DFT results

Calculations on LiBaGe<sub>2</sub> [Pnma] with r2SCAN+rVV10 yield a formation energy of -0.63 eV atom⁻¹. With r2SCAN+rVV10, we obtain for Ra<sub>2</sub>SrCl<sub>6</sub> [I4/mmm] a formation energy of -2.93 eV atom⁻¹. With r2SCAN meta-GGA, we obtain for Bi2(CO3)2(SO4) [P-421m] a formation energy of -1.42 eV atom⁻¹. Calculations on NaLiCrO<sub>4</sub> [Cmcm] with r2SCAN meta-GGA yield a formation energy of -2.08 eV atom⁻¹. Calculations on YFeRuB<sub>2</sub> [Fdd2] with r2SCAN meta-GGA yield a formation energy of -0.43 eV atom⁻¹. Calculations on Ac3Ir [P-3m1] with r2SCAN meta-GGA yield a formation energy of -0.44 eV atom⁻¹. Calculations on Ru<sub>4</sub>AlSi<sub>3</sub> [R3] with r2SCAN meta-GGA yield a formation energy of -0.66 eV atom⁻¹. With r2SCAN meta-GGA, we obtain for WBeB [P-6m2] a formation energy of -0.28 eV atom⁻¹. Calculations on TlAs [Fm-3m] with r2SCAN meta-GGA yield a formation energy of 0.20 eV atom⁻¹. Calculations on Li<sub>2</sub>ZnSe<sub>2</sub> [P3m1] with r2SCAN meta-GGA yield a formation energy of -1.16 eV atom⁻¹. With r2SCAN meta-GGA, we obtain for PbSeO<sub>3</sub> [P2<sub>1</sub>/m] a formation energy of -1.12 eV atom⁻¹. In the lab, PbSeO3 (P21/m) shows a formation enthalpy of -127.3 kcal/mol (298 K). Calculations on TiBCl [P-3m1] with DFT (PBEsol) yield a formation energy of -1.40 eV atom⁻¹.